We ran HSE06 + SOC on positive charge carriers (holes) in rhombohedral MgIn₂SnO₆ in R3 and found that its Seebeck coefficient at 600 K (doping 1e+18 per cm³) is 823 μV/K, its Seebeck coefficient at 600 K (doping 1e+19 per cm³) is 625 μV/K, its Seebeck coefficient at 600 K (doping 1e+20 per cm³) is 427 μV/K and its Seebeck coefficient at 600 K (doping 1e+21 per cm³) is 231 μV/K. When positive charge carriers (holes) in monoclinic Zr₂TiNi₂Pd₂As₄ in Pm is calculated with r2SCAN + SOC (remark: The undoped crystal's own electrons and holes change the coefficient by 10 μV/K or more up to 10²⁰ per cm³ at 300 K, up to 10²¹ at 600 K and up to 10²¹ at 900 K, and the second set's often at heavier doping and lower temperature too. Those values, of which some even have their sign reversed, hang on the overlap, and on giving electrons and holes the same relaxation time. r2SCAN can close a real gap. HSE06 gives these bands no gap), the Seebeck coefficient at 600 K (doping 1e+18 per cm³) is -4 μV/K, the Seebeck coefficient at 600 K (doping 1e+19 per cm³) is -4 μV/K, the Seebeck coefficient at 600 K (doping 1e+20 per cm³) is 4 μV/K and the Seebeck coefficient at 600 K (doping 1e+21 per cm³) is 40 μV/K. When electrons in Ta4Ir5Sb5 in I-4 is calculated with r2SCAN + SOC (remark: The undoped crystal's own electrons and holes change the coefficient by 10 μV/K or more up to 10¹⁸ per cm³ at 900 K, and the second set's often at heavier doping and lower temperature too. Those values hang on the gap, and on giving electrons and holes the same relaxation time. HSE06 gives these bands a gap of 1.53 eV), the Seebeck coefficient at 600 K (doping 1e+18 per cm³) is -606 μV/K, the Seebeck coefficient at 600 K (doping 1e+19 per cm³) is -409 μV/K, the Seebeck coefficient at 600 K (doping 1e+20 per cm³) is -219 μV/K and the Seebeck coefficient at 600 K (doping 1e+21 per cm³) is -60 μV/K. When conduction electrons in tetragonal ordered CuIn₀.₅Ga₀.₅Se₂ in I4̄ is calculated with r2SCAN + SOC (remark: The undoped crystal's own electrons and holes change the coefficient by 10 μV/K or more up to 10¹⁸ per cm³ at 600 K and up to 10¹⁹ at 900 K, and the second set's often at heavier doping and lower temperature too. Those values hang on the gap, and on giving electrons and holes the same relaxation time. r2SCAN usually makes a gap too narrow. HSE06 gives these bands a gap of 1.03 eV), the Seebeck coefficient at 600 K (doping 1e+18 per cm³) is -192 μV/K and the Seebeck coefficient at 600 K (doping 1e+19 per cm³) is -100 μV/K. When conduction electrons in trigonal ordered Hg₀.₅Cd₀.₅Te in P3m1 is calculated with HSE06 + SOC, the Seebeck coefficient at 600 K (doping 1e+18 per cm³) is -199 μV/K and the Seebeck coefficient at 600 K (doping 1e+19 per cm³) is -79 μV/K. When positive charge carriers (holes) in orthorhombic ZrTi₂N₄ in Cmcm is calculated with HSE06 + SOC, the Seebeck coefficient at 600 K (doping 1e+18 per cm³) is -6 μV/K, the Seebeck coefficient at 600 K (doping 1e+19 per cm³) is -4 μV/K, the Seebeck coefficient at 600 K (doping 1e+20 per cm³) is 19 μV/K and the Seebeck coefficient at 600 K (doping 1e+21 per cm³) is 60 μV/K. When conduction electrons in monoclinic Y₄C₇ in P2₁/c is calculated with r2SCAN + SOC (remark: The undoped crystal's own electrons and holes change the coefficient by 10 μV/K or more up to 10¹⁹ per cm³ at 300 K, up to 10¹⁹ at 600 K and up to 10²⁰ at 900 K, and the second set's often at heavier doping and lower temperature too. Those values hang on the gap, and on giving electrons and holes the same relaxation time. r2SCAN usually makes a gap too narrow. HSE06 gives these bands a gap of 0.33 eV), the Seebeck coefficient at 600 K (doping 1e+18 per cm³) is -49 μV/K, the Seebeck coefficient at 600 K (doping 1e+19 per cm³) is -91 μV/K and the Seebeck coefficient at 600 K (doping 1e+20 per cm³) is -108 μV/K. We ran HSE06 + SOC on electrons in CuScTe2 in C2/m and found that its Seebeck coefficient at 600 K (doping 1e+18 per cm³) is -312 μV/K, its Seebeck coefficient at 600 K (doping 1e+19 per cm³) is -457 μV/K, its Seebeck coefficient at 600 K (doping 1e+20 per cm³) is -273 μV/K and its Seebeck coefficient at 600 K (doping 1e+21 per cm³) is -117 μV/K. We ran r2SCAN + SOC on conduction electrons in L21 Ru₂TiSi (remark: The undoped crystal's own electrons and holes change the coefficient by 10 μV/K or more up to 10¹⁹ per cm³ at 300 K, up to 10²⁰ at 600 K and up to 10²⁰ at 900 K, and the second set's often at heavier doping and lower temperature too. Those values, of which some even have their sign reversed, hang on the gap, and on giving electrons and holes the same relaxation time. HSE06 gives these bands a gap of 0.71 eV) and found that its Seebeck coefficient at 600 K (doping 1e+18 per cm³) is 33 μV/K, its Seebeck coefficient at 600 K (doping 1e+19 per cm³) is -26 μV/K, its Seebeck coefficient at 600 K (doping 1e+20 per cm³) is -170 μV/K and its Seebeck coefficient at 600 K (doping 1e+21 per cm³) is -63 μV/K. We ran HSE06 + SOC on holes in ZnGe(PO4)2 in C2/m and found that its Seebeck coefficient at 600 K (doping 1e+18 per cm³) is 659 μV/K, its Seebeck coefficient at 600 K (doping 1e+19 per cm³) is 461 μV/K, its Seebeck coefficient at 600 K (doping 1e+20 per cm³) is 267 μV/K and its Seebeck coefficient at 600 K (doping 1e+21 per cm³) is 107 μV/K. When positive charge carriers (holes) in monoclinic Sb₂Se₃ in C2/m is calculated with r2SCAN + SOC (remark: The undoped crystal's own electrons and holes change the coefficient by 10 μV/K or more up to 10¹⁸ per cm³ at 600 K and up to 10¹⁹ at 900 K, and the second set's often at heavier doping and lower temperature too. Those values, of which some even have their sign reversed, hang on the gap, and on giving electrons and holes the same relaxation time. r2SCAN usually makes a gap too narrow. HSE06 gives these bands a gap of 0.75 eV), the Seebeck coefficient at 600 K (doping 1e+18 per cm³) is 458 μV/K, the Seebeck coefficient at 600 K (doping 1e+19 per cm³) is 441 μV/K, the Seebeck coefficient at 600 K (doping 1e+20 per cm³) is 259 μV/K and the Seebeck coefficient at 600 K (doping 1e+21 per cm³) is 114 μV/K. When conduction electrons in triclinic SrRh₂(P₂O₇)₂ in P1̄ is calculated with r2SCAN + SOC, the Seebeck coefficient at 600 K (doping 1e+18 per cm³) is -725 μV/K, the Seebeck coefficient at 600 K (doping 1e+19 per cm³) is -527 μV/K, the Seebeck coefficient at 600 K (doping 1e+20 per cm³) is -331 μV/K and the Seebeck coefficient at 600 K (doping 1e+21 per cm³) is -146 μV/K. We ran r2SCAN + SOC on conduction electrons in triclinic Cd₂P₂O₇ in P1̄ and found that its Seebeck coefficient at 600 K (doping 1e+18 per cm³) is -477 μV/K, its Seebeck coefficient at 600 K (doping 1e+19 per cm³) is -282 μV/K and its Seebeck coefficient at 600 K (doping 1e+20 per cm³) is -112 μV/K. We ran HSE06 + SOC on conduction electrons in spinel MgIn₂S₄ and found that its Seebeck coefficient at 600 K (doping 1e+18 per cm³) is -560 μV/K, its Seebeck coefficient at 600 K (doping 1e+19 per cm³) is -362 μV/K, its Seebeck coefficient at 600 K (doping 1e+20 per cm³) is -177 μV/K and its Seebeck coefficient at 600 K (doping 1e+21 per cm³) is -55 μV/K. We ran r2SCAN + SOC on conduction electrons in monoclinic Cu₂SiS₃ (remark: The undoped crystal's own electrons and holes change the coefficient by 10 μV/K or more up to 10¹⁸ per cm³ at 900 K, and the second set's often at heavier doping and lower temperature too. Those values hang on the gap, and on giving electrons and holes the same relaxation time. r2SCAN usually makes a gap too narrow. HSE06 gives these bands a gap of 1.75 eV) and found that its Seebeck coefficient at 600 K (doping 1e+18 per cm³) is -659 μV/K, its Seebeck coefficient at 600 K (doping 1e+19 per cm³) is -461 μV/K, its Seebeck coefficient at 600 K (doping 1e+20 per cm³) is -268 μV/K and its Seebeck coefficient at 600 K (doping 1e+21 per cm³) is -96 μV/K. When positive charge carriers (holes) in monoclinic La₃ONSe₂ in C2/m is calculated with HSE06 + SOC, the Seebeck coefficient at 600 K (doping 1e+18 per cm³) is 717 μV/K, the Seebeck coefficient at 600 K (doping 1e+19 per cm³) is 519 μV/K, the Seebeck coefficient at 600 K (doping 1e+20 per cm³) is 322 μV/K and the Seebeck coefficient at 600 K (doping 1e+21 per cm³) is 139 μV/K. When positive charge carriers (holes) in monoclinic SbTeSe in C2/m is calculated with HSE06 + SOC, the Seebeck coefficient at 600 K (doping 1e+18 per cm³) is 9 μV/K, the Seebeck coefficient at 600 K (doping 1e+19 per cm³) is 274 μV/K, the Seebeck coefficient at 600 K (doping 1e+20 per cm³) is 248 μV/K and the Seebeck coefficient at 600 K (doping 1e+21 per cm³) is 107 μV/K. When electrons in Zn2Pt3O8 in C2/m is calculated with HSE06 + SOC, the Seebeck coefficient at 600 K (doping 1e+18 per cm³) is -708 μV/K, the Seebeck coefficient at 600 K (doping 1e+19 per cm³) is -510 μV/K, the Seebeck coefficient at 600 K (doping 1e+20 per cm³) is -314 μV/K and the Seebeck coefficient at 600 K (doping 1e+21 per cm³) is -136 μV/K. When conduction electrons in rhombohedral ordered Mg₀.₅Hg₀.₅Se₀.₅S₀.₅ in R3m is calculated with HSE06 + SOC, the Seebeck coefficient at 600 K (doping 1e+18 per cm³) is -323 μV/K, the Seebeck coefficient at 600 K (doping 1e+19 per cm³) is -146 μV/K and the Seebeck coefficient at 600 K (doping 1e+20 per cm³) is -46 μV/K. We ran r2SCAN + SOC on conduction electrons in monoclinic Sr₂LaNbO₆ in P2₁/c and found that its Seebeck coefficient at 600 K (doping 1e+18 per cm³) is -674 μV/K, its Seebeck coefficient at 600 K (doping 1e+19 per cm³) is -477 μV/K, its Seebeck coefficient at 600 K (doping 1e+20 per cm³) is -293 μV/K and its Seebeck coefficient at 600 K (doping 1e+21 per cm³) is -147 μV/K. When positive charge carriers (holes) in rhombohedral CsBrO₃ in R3m is calculated with HSE06 + SOC, the Seebeck coefficient at 600 K (doping 1e+18 per cm³) is 707 μV/K, the Seebeck coefficient at 600 K (doping 1e+19 per cm³) is 509 μV/K, the Seebeck coefficient at 600 K (doping 1e+20 per cm³) is 314 μV/K and the Seebeck coefficient at 600 K (doping 1e+21 per cm³) is 148 μV/K. We ran HSE06 + SOC on conduction electrons in monoclinic LaY₁₅O₂₄ in C2 and found that its Seebeck coefficient at 600 K (doping 1e+18 per cm³) is -505 μV/K, its Seebeck coefficient at 600 K (doping 1e+19 per cm³) is -309 μV/K, its Seebeck coefficient at 600 K (doping 1e+20 per cm³) is -133 μV/K and its Seebeck coefficient at 600 K (doping 1e+21 per cm³) is -16 μV/K. When positive charge carriers (holes) in monoclinic BaCu₂F₈ in C2 is calculated with r2SCAN + SOC (remark: The undoped crystal's own electrons and holes change the coefficient by 10 μV/K or more up to 10¹⁹ per cm³ at 900 K, and the second set's often at heavier doping and lower temperature too. Those values hang on the gap, and on giving electrons and holes the same relaxation time. r2SCAN usually makes a gap too narrow. HSE06 gives these bands a gap of 3.42 eV; The holes are so heavy that they may hop rather than move in bands, which the calculation assumes), the Seebeck coefficient at 600 K (doping 1e+18 per cm³) is 819 μV/K, the Seebeck coefficient at 600 K (doping 1e+19 per cm³) is 620 μV/K, the Seebeck coefficient at 600 K (doping 1e+20 per cm³) is 422 μV/K and the Seebeck coefficient at 600 K (doping 1e+21 per cm³) is 219 μV/K. We ran HSE06 + SOC on conduction electrons in orthorhombic YVO₂(SeO₃)₂ in Aem2 and found that its Seebeck coefficient at 600 K (doping 1e+18 per cm³) is -750 μV/K, its Seebeck coefficient at 600 K (doping 1e+19 per cm³) is -552 μV/K, its Seebeck coefficient at 600 K (doping 1e+20 per cm³) is -353 μV/K and its Seebeck coefficient at 600 K (doping 1e+21 per cm³) is -146 μV/K.